* MgPd7Sb2As2 (C2/m, monoclinic), (100) slab, 8.1 Å film: r²SCAN work function Φ 4.49 eV
* Ca2Rh2Sb (C2/c, monoclinic), (010) slab, 11.3 Å film: HSE06 work function Φ 3.42 eV
* Sc3GaO (P63/mmc), (10-10) surface, 10.5 Å film: HSEsol work function Φ 3.99 eV
* Y2Sb, (001) film, about 8 Å thick, with Sc for the outermost Y: HSE06 work function Φ 2.88 eV
* TaAsTe (Immm, orthorhombic), (001) slab, 19.3 Å film: r²SCAN+SOC work function Φ 4.90 eV
* La2PAs (P4/mmm), (110) surface, 9.1 Å film: WC work function Φ 3.51 eV
* W6Ag (R-3, rhombohedral), (11-20) slab, 11.9 Å film: HSE06 work function Φ 4.44 eV
* Sc4PdIn3 (P4/mmm, tetragonal), (110) slab, 7.0 Å film: r²SCAN work function Φ 3.93 eV
* La8CuSn2 (P-1, triclinic), (010) slab, 19.3 Å film: r²SCAN work function Φ 3.04 eV
* Fe2Pd8Au, (001)-cut slab, about 12 Å thick (on the ordered crystal's own axes): r²SCAN work function Φ 4.47 eV
* Co2Pt3Ni (P-3m1, trigonal), (0001) slab, 6.4 Å film: PBEsol work function Φ 5.21 eV
* Y3CTe (Cmcm, orthorhombic), (110) slab, 14.6 Å film: r²SCAN work function Φ 2.96 eV